First-principles data

BaAlBTiO6 in R3
functional: PBE
remark: doubtful: the cell and its end members may not have kept one structure
BaB₂TiO₆–BaAl₂TiO₆ mixing energy (R3̄ endmembers as reference): 62.61 meV/atom